Within r2SCAN, ScPdGa (No. 62) is found to have a net magnetic moment of 0.00 μB per atom.
Al3PS3 (Pm) was studied in optB86b-vdW, where its net magnetic moment equals 0.00 μB per atom.
SrLaHg2As3 (P21/m) was studied in r2SCAN+rVV10, where its net magnetic moment equals 0.00 μB per atom.
LiNiPdGe (No. 62) was studied in r2SCAN, where its net magnetic moment equals 0.00 μB per atom.
SrBiSb (No. 11) was studied in r2SCAN+rVV10, where its net magnetic moment equals 0.00 μB per atom.
Within HSE06, NaBa₂As (No. 166) is found to have a net magnetic moment of 0.00 μB per atom.
K₂LiCuF₆ (No. 225) was studied in HSE06, where its net magnetic moment equals 0.00 μB per atom.
ZrTaB₄ (No. 191) was studied in r2SCAN, where its net magnetic moment equals 0.00 μB per atom.
Within r2SCAN, Sr₂AlSbO₆ (No. 164) is found to have a net magnetic moment of 0.00 μB per atom.
HfGeTe4 (C2/m) was studied in r2SCAN+rVV10, where its net magnetic moment equals 0.00 μB per atom.
AgSbI₄ (No. 10) was studied in r2SCAN+rVV10, where its net magnetic moment equals 0.00 μB per atom.
Within r2SCAN+rVV10, HT-lithium cobalt dioxide is found to have a net magnetic moment of 0.00 μB per atom.